{"compound": "NdPt3B", "space_group": "P4mm", "system": "free carriers (electrons)", "method": "HSE06", "maximum power factor per unit relaxation time (PF/τ) at 300 K [×10¹⁰ W/(m K² s)]": 0.12, "maximum power factor per unit relaxation time (PF/τ) at 600 K [×10¹⁰ W/(m K² s)]": 0.28, "maximum power factor per unit relaxation time (PF/τ) at 900 K [×10¹⁰ W/(m K² s)]": 0.46}
{"compound": "Cu2CdGeTe3S", "space_group": "Cm", "system": "electrons", "method": "r²SCAN with spin–orbit coupling", "remark": "The undoped crystal's own electrons and holes change the coefficient by 10 μV/K or more up to 10¹⁸ per cm³ at 300 K, up to 10¹⁹ at 600 K and up to 10¹⁹ at 900 K, and the second set's often at heavier doping and lower temperature too. Those values hang on the gap, and on giving electrons and holes the same relaxation time. r2SCAN usually makes a gap too narrow. HSE06 gives these bands a gap of 0.66 eV", "maximum power factor divided by relaxation time at 300 K with a Seebeck coefficient magnitude of at least 100 μV/K [×10¹⁰ W/(m K² s)]": 2.6, "maximum power factor divided by relaxation time at 600 K with a Seebeck coefficient magnitude of at least 100 μV/K [×10¹⁰ W/(m K² s)]": 10}
{"compound": "fergusonite NdNbO4", "system": "free carriers (electrons)", "method": "r²SCAN with spin–orbit coupling", "maximum power factor per unit relaxation time (PF/τ) at 300 K [×10¹⁰ W/(m K² s)]": 16, "maximum power factor per unit relaxation time (PF/τ) at 600 K [×10¹⁰ W/(m K² s)]": 36, "maximum power factor per unit relaxation time (PF/τ) at 900 K [×10¹⁰ W/(m K² s)]": 45}
{"compound": "CaBi3O6", "space_group": "R-3", "system": "mobile holes (h⁺)", "method": "HSE06 with spin–orbit coupling", "maximum power factor per unit relaxation time (PF/τ) at 300 K [×10¹⁰ W/(m K² s)]": 1.3, "maximum power factor per unit relaxation time (PF/τ) at 600 K [×10¹⁰ W/(m K² s)]": 4.0, "maximum power factor per unit relaxation time (PF/τ) at 900 K [×10¹⁰ W/(m K² s)]": 6.2}
{"compound": "tetragonal CsAuCl3 perovskite", "space_group": "I4/mmm", "system": "electrons", "method": "r²SCAN with spin–orbit coupling", "remark": "The undoped crystal's own electrons and holes change the coefficient by 10 μV/K or more up to 10¹⁸ per cm³ at 600 K and up to 10¹⁹ at 900 K, and the second set's often at heavier doping and lower temperature too. Those values hang on the gap, and on giving electrons and holes the same relaxation time. r2SCAN usually makes a gap too narrow. HSE06 gives these bands a gap of 0.94 eV", "maximum power factor per unit relaxation time (PF/τ) at 300 K [×10¹⁰ W/(m K² s)]": 21, "maximum power factor per unit relaxation time (PF/τ) at 600 K [×10¹⁰ W/(m K² s)]": 36, "maximum power factor per unit relaxation time (PF/τ) at 900 K [×10¹⁰ W/(m K² s)]": 47}
{"compound": "HgCd3S4", "space_group": "Pmn2_1", "system": "mobile holes (h⁺)", "method": "r²SCAN with spin–orbit coupling", "maximum power factor per unit relaxation time (PF/τ) at 300 K [×10¹⁰ W/(m K² s)]": 11, "maximum power factor per unit relaxation time (PF/τ) at 600 K [×10¹⁰ W/(m K² s)]": 30, "maximum power factor per unit relaxation time (PF/τ) at 900 K [×10¹⁰ W/(m K² s)]": 49}
{"compound": "GaSnF5", "space_group": "C2/c", "system": "free carriers (electrons)", "method": "r²SCAN with spin–orbit coupling", "maximum power factor divided by relaxation time at 300 K with a Seebeck coefficient magnitude of at least 100 μV/K [×10¹⁰ W/(m K² s)]": 7.2}
{"compound": "BeZnGe2As4", "space_group": "I-42m", "system": "mobile holes (h⁺)", "method": "r²SCAN with spin–orbit coupling", "remark": "The undoped crystal's own electrons and holes change the coefficient by 10 μV/K or more up to 10¹⁹ per cm³ at 300 K, up to 10²⁰ at 600 K and up to 10²⁰ at 900 K, and the second set's often at heavier doping and lower temperature too. Those values, of which some even have their sign reversed, hang on the gap, and on giving electrons and holes the same relaxation time. r2SCAN can close a real gap. HSE06 gives these bands a gap of 0.37 eV", "maximum power factor per unit relaxation time (PF/τ) at 300 K [×10¹⁰ W/(m K² s)]": 8.0, "maximum power factor per unit relaxation time (PF/τ) at 600 K [×10¹⁰ W/(m K² s)]": 30, "maximum power factor per unit relaxation time (PF/τ) at 900 K [×10¹⁰ W/(m K² s)]": 60}
{"compound": "Sc2(CN2)3", "space_group": "C2/m", "system": "free carriers (electrons)", "method": "r²SCAN with spin–orbit coupling", "maximum power factor per unit relaxation time (PF/τ) at 300 K [×10¹⁰ W/(m K² s)]": 14, "maximum power factor per unit relaxation time (PF/τ) at 600 K [×10¹⁰ W/(m K² s)]": 27, "maximum power factor per unit relaxation time (PF/τ) at 900 K [×10¹⁰ W/(m K² s)]": 38}
{"compound": "MgHgZn2Se4", "space_group": "I-42m", "system": "electrons", "method": "HSE06 with spin–orbit coupling", "maximum power factor per unit relaxation time (PF/τ) at 300 K [×10¹⁰ W/(m K² s)]": 1.5, "maximum power factor per unit relaxation time (PF/τ) at 600 K [×10¹⁰ W/(m K² s)]": 4.1, "maximum power factor per unit relaxation time (PF/τ) at 900 K [×10¹⁰ W/(m K² s)]": 7.3}
{"compound": "Li2BaSi", "space_group": "Pmmn", "system": "mobile holes (h⁺)", "method": "r²SCAN with spin–orbit coupling", "remark": "The undoped crystal's own electrons and holes change the coefficient by 10 μV/K or more up to 10²⁰ per cm³ at 300 K, up to 10²⁰ at 600 K and up to 10²⁰ at 900 K, and the second set's often at heavier doping and lower temperature too. Those values hang on the overlap, and on giving electrons and holes the same relaxation time. r2SCAN can close a real gap. HSE06 gives these bands no gap", "maximum power factor per unit relaxation time (PF/τ) at 300 K [×10¹⁰ W/(m K² s)]": 2.6, "maximum power factor per unit relaxation time (PF/τ) at 600 K [×10¹⁰ W/(m K² s)]": 6.6, "maximum power factor per unit relaxation time (PF/τ) at 900 K [×10¹⁰ W/(m K² s)]": 11}
{"compound": "C6H4CdN4S2", "space_group": "P2_1/m", "system": "free carriers (electrons)", "method": "HSE06 with spin–orbit coupling", "maximum power factor per unit relaxation time (PF/τ) at 300 K [×10¹⁰ W/(m K² s)]": 8.9, "maximum power factor per unit relaxation time (PF/τ) at 600 K [×10¹⁰ W/(m K² s)]": 10, "maximum power factor per unit relaxation time (PF/τ) at 900 K [×10¹⁰ W/(m K² s)]": 9.2}
{"compound": "SrB2O4", "space_group": "Pbcn", "system": "mobile holes (h⁺)", "method": "r²SCAN with spin–orbit coupling", "maximum power factor per unit relaxation time (PF/τ) at 300 K [×10¹⁰ W/(m K² s)]": 13, "maximum power factor per unit relaxation time (PF/τ) at 600 K [×10¹⁰ W/(m K² s)]": 21, "maximum power factor per unit relaxation time (PF/τ) at 900 K [×10¹⁰ W/(m K² s)]": 22}
{"compound": "SrCaYBiO6", "space_group": "P-1", "system": "free carriers (electrons)", "method": "HSE06 with spin–orbit coupling", "maximum power factor per unit relaxation time (PF/τ) at 300 K [×10¹⁰ W/(m K² s)]": 9.1, "maximum power factor per unit relaxation time (PF/τ) at 600 K [×10¹⁰ W/(m K² s)]": 28, "maximum power factor per unit relaxation time (PF/τ) at 900 K [×10¹⁰ W/(m K² s)]": 46}
{"compound": "layered α-LiAlO2", "system": "free carriers (electrons)", "method": "HSE06 with spin–orbit coupling", "maximum power factor per unit relaxation time (PF/τ) at 300 K [×10¹⁰ W/(m K² s)]": 3.1, "maximum power factor per unit relaxation time (PF/τ) at 600 K [×10¹⁰ W/(m K² s)]": 8.6, "maximum power factor per unit relaxation time (PF/τ) at 900 K [×10¹⁰ W/(m K² s)]": 16}
{"compound": "beta-SbO2", "space_group": "C2/c", "system": "mobile holes (h⁺)", "method": "r²SCAN with spin–orbit coupling", "maximum power factor per unit relaxation time (PF/τ) at 300 K [×10¹⁰ W/(m K² s)]": 11, "maximum power factor per unit relaxation time (PF/τ) at 600 K [×10¹⁰ W/(m K² s)]": 22, "maximum power factor per unit relaxation time (PF/τ) at 900 K [×10¹⁰ W/(m K² s)]": 28}
{"compound": "antiperovskite Sr3SbN", "space_group": "Pm-3m", "system": "electrons", "method": "HSE06 with spin–orbit coupling", "maximum power factor per unit relaxation time (PF/τ) at 300 K [×10¹⁰ W/(m K² s)]": 4.7, "maximum power factor per unit relaxation time (PF/τ) at 600 K [×10¹⁰ W/(m K² s)]": 13, "maximum power factor per unit relaxation time (PF/τ) at 900 K [×10¹⁰ W/(m K² s)]": 23}
{"compound": "MgV2O6", "space_group": "C2/c", "system": "free carriers (electrons)", "method": "HSE06 with spin–orbit coupling", "remark": "The electrons are so heavy that they may hop rather than move in bands, which the calculation assumes", "maximum power factor per unit relaxation time (PF/τ) at 300 K [×10¹⁰ W/(m K² s)]": 15, "maximum power factor per unit relaxation time (PF/τ) at 600 K [×10¹⁰ W/(m K² s)]": 19, "maximum power factor per unit relaxation time (PF/τ) at 900 K [×10¹⁰ W/(m K² s)]": 20}
{"compound": "Pt2NiGe", "space_group": "Fmmm", "system": "electrons", "method": "r²SCAN with spin–orbit coupling", "remark": "The undoped crystal's own electrons and holes change the coefficient by 10 μV/K or more up to 10²¹ per cm³ at 300 K, up to 10²¹ at 600 K and up to 10²¹ at 900 K, and the second set's often at heavier doping and lower temperature too. Those values, of which some even have their sign reversed, hang on the overlap, and on giving electrons and holes the same relaxation time. HSE06 gives these bands no gap", "maximum power factor per unit relaxation time (PF/τ) at 300 K [×10¹⁰ W/(m K² s)]": 1.9, "maximum power factor per unit relaxation time (PF/τ) at 600 K [×10¹⁰ W/(m K² s)]": 4.5, "maximum power factor per unit relaxation time (PF/τ) at 900 K [×10¹⁰ W/(m K² s)]": 13}
{"compound": "SrCa2PN", "space_group": "P4/mmm", "system": "mobile holes (h⁺)", "method": "r²SCAN with spin–orbit coupling", "remark": "The undoped crystal's own electrons and holes change the coefficient by 10 μV/K or more up to 10¹⁸ per cm³ at 900 K, and the second set's often at heavier doping and lower temperature too. Those values hang on the gap, and on giving electrons and holes the same relaxation time. r2SCAN usually makes a gap too narrow. HSE06 gives these bands a gap of 1.17 eV", "maximum power factor per unit relaxation time (PF/τ) at 300 K [×10¹⁰ W/(m K² s)]": 4.9, "maximum power factor per unit relaxation time (PF/τ) at 600 K [×10¹⁰ W/(m K² s)]": 17, "maximum power factor per unit relaxation time (PF/τ) at 900 K [×10¹⁰ W/(m K² s)]": 36}
{"compound": "BaCaZnSb2", "space_group": "Cmc2_1", "system": "free carriers (electrons)", "method": "r²SCAN with spin–orbit coupling", "remark": "The undoped crystal's own electrons and holes change the coefficient by 10 μV/K or more up to 10¹⁸ per cm³ at 300 K, up to 10¹⁹ at 600 K and up to 10¹⁹ at 900 K, and the second set's often at heavier doping and lower temperature too. Those values hang on the gap, and on giving electrons and holes the same relaxation time. r2SCAN usually makes a gap too narrow. HSE06 gives these bands a gap of 0.36 eV", "maximum power factor per unit relaxation time (PF/τ) at 300 K [×10¹⁰ W/(m K² s)]": 3.6, "maximum power factor per unit relaxation time (PF/τ) at 600 K [×10¹⁰ W/(m K² s)]": 9.9, "maximum power factor per unit relaxation time (PF/τ) at 900 K [×10¹⁰ W/(m K² s)]": 19}
{"compound": "Li2AuIn", "space_group": "F-43m", "system": "free carriers (electrons)", "method": "HSE06 with spin–orbit coupling", "maximum power factor per unit relaxation time (PF/τ) at 300 K [×10¹⁰ W/(m K² s)]": 0.0061, "maximum power factor per unit relaxation time (PF/τ) at 600 K [×10¹⁰ W/(m K² s)]": 0.020, "maximum power factor per unit relaxation time (PF/τ) at 900 K [×10¹⁰ W/(m K² s)]": 0.044}
{"compound": "Rb2ScSi4O10F", "space_group": "I4/m", "system": "mobile holes (h⁺)", "method": "r²SCAN with spin–orbit coupling", "maximum power factor per unit relaxation time (PF/τ) at 300 K [×10¹⁰ W/(m K² s)]": 8.9, "maximum power factor per unit relaxation time (PF/τ) at 600 K [×10¹⁰ W/(m K² s)]": 10, "maximum power factor per unit relaxation time (PF/τ) at 900 K [×10¹⁰ W/(m K² s)]": 9.8}
{"compound": "BaSn2S3", "space_group": "P21/m", "system": "holes", "method": "r²SCAN with spin–orbit coupling", "maximum power factor per unit relaxation time (PF/τ) at 300 K [×10¹⁰ W/(m K² s)]": 4.4, "maximum power factor per unit relaxation time (PF/τ) at 600 K [×10¹⁰ W/(m K² s)]": 8.6, "maximum power factor per unit relaxation time (PF/τ) at 900 K [×10¹⁰ W/(m K² s)]": 11}